Task: estimate the HSE06 result for Hg4InBr (P-1).
Answer: calculated band gap with spin-orbit coupling 0.00 eV

Q: What does HSE06 give for Ba2SnGeTe5 (Cmc2_1)?
A: The calculated band gap with spin-orbit coupling is 0.00 eV.